Calculated properties

transition-state theory on optB88-vdW//r²SCAN+rVV10 gives the reaction [C4H7O2]* + HfCp(NMe2)3 → NMe2* + [C4H7O2]Hf(C5H5)(NMe2)2* (HfCp(NMe2)3 = (cyclopentadienyl)tris(dimethylamido)hafnium) at a full inhibitor layer of butanoic acid (bound by nPrCOOH → C4H7O2* + ½ H2; 6.3 per nm²) on bare Ru(0001) slab (1.57 nm² supercell, gas pressure 10 Pa) (remark: not checked against measurements; a surface atom is drawn up, over an unknown barrier; from a constrained structure, not a true saddle; its electronic state is in doubt; with estimated vibrations) a log10(k/s⁻¹) from the adsorbed state at 250 °C of -106.4.

a collision-limit estimate on ωB97M(2)//PBE0-D3(BJ) gives the gas-phase reaction WCl5(PH3) → WCl5 + PH3 (remark: not checked against measurements; spin-orbit coupling is treated only roughly) a log10(k∞,max/s⁻¹) at 200 °C of 9.3, a log10(k∞,max/s⁻¹) at 300 °C of 10.6 and a log10(k∞,max/s⁻¹) at 400 °C of 11.5.

r²SCAN+rVV10 predicts that wurtzite GaN with Mg on 16.7% of the cation sites and Ta on 8.33% of the cation sites (stress-free, one quasi-random Ga36Mg8Ta4N48 cell) has an average QTAIM atomic charge of Ga of 1.65 e, an average QTAIM atomic charge of Mg of 1.70 e, an average QTAIM atomic charge of Ta of 2.50 e and an average QTAIM atomic charge of N of -1.73 e.

hybrid DFT (HSE06) predicts that aluminum at an interstitial site in sinoite (disilicon dinitride oxide) (remark: a lower state may be missing; the guest may have taken a host atom's site; the host's gap may be too narrow; this method missed its lab check) has an E(1+/0) - E_VBM of 4.01 eV, an E_CBM - E(1+/0) of 2.58 eV, an E(0/1−) - E_VBM of 4.48 eV, an E_CBM - E(0/1−) of 2.11 eV, an E(1−/2−) - E_VBM of 5.31 eV and an E_CBM - E(1−/2−) of 1.29 eV.

RPBE-D3//r²SCAN+rVV10 predicts that Mo(NtBu)2(NMe2)2 adsorbed on amorphous HfO2 with 6.7 OH per nm² (coverage 0.42 × 10¹⁴ cm⁻², molecular state) (remark: not checked against measurements; one small patch, and a learned potential made the glass; at best metastable, as a reacted form is lower in r2SCAN+rVV10) has an Ead (negative values indicate attraction to the surface) of -1.49 eV.

r²SCAN+rVV10 predicts that an O atom (bonded to C and Al, and to Ti of the surface) of intact adsorbed AlMe2(OiPr) on bare TiN(100) (coverage 0.86 per nm²) has a bond length d(O-C) of 1.42 angstrom, a bond length d(O-Al) of 1.79 angstrom, an O–Ti bond length to the surface of 2.10 angstrom and a height h above the top non-H atom of the adsorbate-free slab of 2.0 angstrom.

DFT (PBEsol) gives In/F co-substituted TiO2 (α-PbO2 type, 8 f.u., 2 In replacing Ti and 2 F replacing O) (lowest-energy configuration found, zero stress) (remark: the same calculation in r2SCAN+rVV10 missed its lab check; these methods wrongly put other TiO2 phases below rutile; the α-PbO2-type cell's phonons weren't tested) a relative energy (rutile = 0) of -29.0 meV per formula unit.

ωB97M-V//r²SCAN+rVV10 with a CCSD(T) cluster correction gives the etch step (*O)(*Si)(*SiH)SiF + HF(g) → (*O)(*SiH)SiF2 + *SiH (HF breaking the Si-Si back bond; O inserted in one of its back bonds) on Si(100)-(2×1), with one H on each dimer atom (1.18 nm² cell) (remark: not checked against measurements) an adsorption energy E_ads prior to reaction, with negative values for exothermic adsorption of -0.38 eV and a reaction energy referenced to the separated reactants of -1.54 eV.

r²SCAN+rVV10 predicts that p-toluidine adsorbed on bare W(110) slab (in-plane cell area 1.13 nm²) has an adsorption energy for molecular (undissociated) adsorption, negative if favourable of -3.79 eV.

DFT (r2SCAN) gives the halfway point of 1/6[11-2] slip on the (111) plane in random fcc Au0.917Sn0.083 (solute atoms not allowed to segregate) (remark: not checked against measurements) a γ_GSF of 43.8 mJ/m².

r²SCAN-D4//ωB97X-D3(BJ) predicts that the SnH2F + F⁻ channel of DEA to gaseous SnH2F2 (remark: not checked against measurements) has a reaction threshold energy from thermochemistry at 0 K of 1.70 eV.

r²SCAN+rVV10 gives one Li atom on free-standing pristine monolayer 1H-WSe2, at 4% biaxial tension (where it lands) a Bader charge of Li of 0.90 e, a d_min(Li–Se) of 2.50 angstrom and a d_min(Li–W) of 3.06 angstrom.

r²SCAN ΔSCF on r²SCAN+rVV10 geometries predicts that a Ga atom (bonded to 3 C, and to O of the surface) of intact adsorbed GaMe3 on α-cristobalite SiO2(101) surface with 4.9 single silanol groups per nm² (surface coverage 0.61 nm⁻²) (remark: its lab check passed, but had no case like this; its calibration, in a metal, may not carry over) has an EB(Ga 2p3/2) (adsorbate-free surface E_vac = 0, calibrated to one experimental line) of 1121.96 eV.

ωB97X-D3(BJ) gives gaseous CFI⁺ (doublet, cation of: fluoroiodomethylene) a harmonic wavenumber of normal mode 1 of 3 in order of increasing frequency of 340 1/cm, a harmonic wavenumber of normal mode 2 of 3 in order of increasing frequency of 639 1/cm and a harmonic wavenumber of normal mode 3 of 3 in order of increasing frequency of 1509 1/cm.

HSE06-D3(BJ)//r²SCAN+rVV10 predicts that the etch step (*Ge)2(*GeH)GeF + HF(g) + NH3(g) → (*Ge)(*GeH)GeF2 + *GeH + NH3(g) (HF breaking the Ge-Ge back bond, with NH3 as the proton's relay) on hydrogen-passivated Ge(100)-2×1 surface with one hydrogen atom on each dimer atom (A_cell = 1.28 nm²) (remark: its k-points omit Γ, so the gap may be too wide) has a computed E_gap (thin slab, incl. surface states, before reaction) of 1.75 eV, an E_HOMO (slab, before reaction, vs. vacuum) of -5.42 eV, an E_LUMO (slab, before reaction, vs. vacuum) of -3.67 eV, a computed electronic gap of the thin product slab (surface states included, no gas-phase products present) of 1.78 eV, a top of the slab's occupied states relative to vacuum at the end of the step, with any evolved gas removed of -5.67 eV and a bottom of the slab's unoccupied states relative to vacuum at the end of the step, with any evolved gas removed of -3.89 eV.

CCSD(T)//ωB97X-D3(BJ) gives electron-impact ion-pair formation of Se⁺ and O⁻ from gas-phase SeO (remark: not checked against measurements) a reaction threshold energy from thermochemistry at 0 K of 12.49 eV.